Calculations on Y2HfO5 (Pnma) with r2SCAN yield an avg. Bader charge (Y) of 2.25 e, an avg. Bader charge (Hf) of 2.68 e and an avg. Bader charge (O) of -1.44 e.

Calculations on LaPd₃Ge₂ (C2/m) with r2SCAN yield an avg. Bader charge (La) of 1.61 e, an avg. Bader charge (Pd) of -0.50 e and an avg. Bader charge (Ge) of -0.05 e.

Calculations on La4Ni2Hg3 (P2/m) with r2SCAN yield an avg. Bader charge (La) of 1.31 e, an avg. Bader charge (Ni) of -0.95 e and an avg. Bader charge (Hg) of -1.11 e.

Calculations on TbBi₂O₄Cl (P4/mmm) with r2SCAN yield an avg. Bader charge (Tb) of 2.25 e, an avg. Bader charge (Bi) of 1.89 e, an avg. Bader charge (O) of -1.31 e and an avg. Bader charge (Cl) of -0.78 e.